Crystal & Space group & Case & Method & Cubic forces at classical thermal displacements percent of harmonic & Four phonon percent of heat carrying phonons scattering & Tunnelling percent of conductivity \\
\hline
TbRhO3 & Pnma & at 300 K & DFT (r2SCAN) & 15 & 19 & 6 \\